Calculated properties

When an interstitial H atom paired with Si-site Ga in quartz (silicon(IV) oxide) [P3_221] (charge +1, spin 1/2, about C1 symmetry, nucleus: O with 2 Si at 1.58 to 1.64 Å, 2.56 Å from the atom with the most spin) is calculated with PBEsol on HSE06 geometries (remark: HSE06, which gave the structure, may spread the hole too far), the ¹⁷O A_iso is -1.31 MHz, the ¹⁷O axial hyperfine parameter b with A∥ = a + 2b is -11.2 MHz, the ¹⁷O quadrupole coupling constant is -4.75 MHz and the spin-up minus spin-down electron count in the atom's Voronoi cell is 0.067 electrons.
We ran ωB97M-V/SMD//B3LYP-D4 with 12 explicit outer waters on aqueous [Fe(C2H4N4)(OH)(H2O)4]²⁺ (octahedral, sextet, ligand bound by 1 ring N, protonated at ring N; ligand, in any protonation state: 3-amino-1,2,4-triazole) and found that its total intrinsic atomic orbital (IAO) charge on the outer waters is 0.54 e.
When an interstitial Fe atom paired with In on a lattice site in elemental silicon (Si) (charge +1, spin 2, about Cs symmetry, nucleus: Si with 4 Si at 2.34 to 2.40 Å and 1 Fe at 2.84 Å, 2.84 Å from the atom with the most spin, mean of 2 alike) is calculated with DD-PBE0 on HSE06 geometries (remark: the isotropic part lacks core polarization), the isotropic hyperfine constant a(²⁹Si) is -4.23 MHz and the silicon-29 dipolar hyperfine coupling constant (A∥ − A_iso)/2 is -0.61 MHz.
When a surface Zn atom (bonded to 3 O, and to Cl of the adsorbate; 1.7 Å below the adsorbate-free surface's top heavy atom) beside intact adsorbed Si2Cl6 on bare a-InGaZnO4 (0.86 nm⁻² coverage) is calculated with r2SCAN ΔSCF on r2SCAN+rVV10 geometries (remark: its lab check passed, but had no case like this; one small patch, and a learned potential made the glass; its calibration, in a metal, may not carry over; at best metastable, as a reacted form is lower), the Zn 2p3/2 binding energy (referenced to the vacuum level of the adsorbate-free surface, calibrated to one measured line) is 1027.63 eV.
When the reaction N-H* + HfCp(NMe2)3 → N-Hf(C5H5)(NMe2)2* + HNMe2 (HfCp(NMe2)3 = (cyclopentadienyl)tris(dimethylamido)hafnium) on AlN(0001) with three NH2 and one NH3 per four surface Al atoms (1.00 nm² supercell, gas pressure 10 Pa) is calculated with transition-state theory on HSE06-D3(BJ)//r2SCAN+rVV10 (remark: r2SCAN+rVV10 missed its lab check on sticking probabilities; an upper limit; the polar slab has an unscreened field; the product isn't quite the equation's), the Arrhenius activation energy of the reaction from the adsorbed state at 250 °C is 2.15 eV, the log10 k_fwd (k_fwd in s⁻¹, adsorbed reactant) at 250 °C is -9.8 and the log10 of the reaction probability at 250 °C is -22.0.
We ran r2SCAN on r2SCAN+rVV10 geometries on an O atom (bonded to C; one of 3 alike) of intact adsorbed Mo(CO)6 on adsorbate-free Mo(110) (0.89 nm⁻² coverage) (remark: partly dissociated, with a bond stretched by over 18%) and found that its net Bader charge of the oxygen atom in the ground state is -1.12 e and its range (max − min) of O 1s shifts over like atoms in the initial-state approximation is 0.17 eV.
When MoOCl4 adsorbed on a full inhibitor layer of butanethiol (bound by BuSH → C4H9S* + ½ H2; 5.6 per nm²) on bare TiN(100) (1.78 nm² cell) is calculated with rev-vdW-DF2//r2SCAN+rVV10 (remark: not checked against measurements; its electronic state is in doubt; the adsorbed precursor is ionized, so this holds only at about one per cell; the reference layer relaxed to a lower form), the molecular ΔE_ads (negative for binding) is -0.97 eV.
We ran harmonic transition-state theory on optB88-vdW//rev-vdW-DF2 on the elementary step SiH3SiHSiH3* → SiH3SiH* + SiH3* on Ni-terminated δ-phase Ni2Si(100) (b < a < c setting) (remark: the same calculation in rev-vdW-DF2 missed its lab check on barriers; a bond is so stretched that an adsorbate may be little more than its pieces; the barrier may be too low, as DFT didn't follow the whole path; only an estimate, as no saddle converged) and found that its log₁₀ of the forward rate constant kf (s⁻¹) at 200 °C is 7.9, its log₁₀ of the forward rate constant kf (s⁻¹) at 300 °C is 8.8 and its log₁₀ of the forward rate constant kf (s⁻¹) at 400 °C is 9.4.
When an H atom (of a hydroxyl; nearest O at 0.974 and 2.06 Å; its O has Zn at 2.01 Å (which has 4 O), Zn at 2.02 Å (4 O), Zn at 2.17 Å (4 O)) at an O vacancy holding two H (charge +2; as one H on metal and a hydroxyl; the missing O was bonded to 1 Ga and 2 Zn; nearest metals Ga at 1.8 Å, Zn at 1.9 Å, Zn at 2.9 Å, Ga at 3.3 Å and Zn at 3.4 Å) in amorphous In-Ga-Zn oxide (In:Ga:Zn = 1:1:4) is calculated with HSE06 on r2SCAN geometries (remark: such values missed their lab check, which had only other elements; a learned potential made the glass), the electric quadrupole coupling constant C_Q of the ²H nucleus is 0.275 MHz and the quadrupolar asymmetry parameter ηQ is 0.02.
We ran r2SCAN+rVV10 on initially bare NiAl(110), after adsorbing 26.0 F per nm² (0.92 nm² cell) (remark: a rebuilt layer, which a real surface needn't reach; from a provisional projection) and found that its average F–Al ICOHP of added F bonded to 2 Al is -5.23 eV and its mean F-Al bond order (ICOBI) for added F bonded to 2 Al is 0.38.
When gaseous InEt2Cl (name: chlorodiethylindium) is calculated with binary-encounter-Bethe (BEB) theory on Hartree-Fock orbitals with an ωB97M-V threshold (remark: not checked against measurements), the total electron-impact ionization cross section at the peak is 18.4 Å² and the peak position of the electron-impact ionization cross section is 74 eV.
When an O atom (bonded to 1 In and 2 Ga; 3.64 Å from the defect) at an O vacancy holding one H (charge -1; as H on metal; the missing O was bonded to 1 In and 2 Ga; nearest metals Ga at 1.8 Å, In at 2.1 Å, Ga at 2.7 Å, In at 3.2 Å and Zn at 3.3 Å) in amorphous multicomponent oxide with In, Ga and Zn cations in a mole ratio of 2:1:1 is calculated with r2SCAN meta-GGA (remark: not checked against measurements; a learned potential made the glass; it may ionize in a larger cell; metals trap two of the electrons, and in HSE06 such forms are almost never as stable as charge +1; includes a lasting rearrangement of the glass; without the cell's charged background, about 0.2 eV higher per unit of positive charge; with the core hole its sign may differ), the O 1s binding energy shift without final-state effects, relative to the O average in the defect-free film is 0.17 eV and the change in the atom's initial-state O 1s binding energy on introducing the defect is 0.27 eV.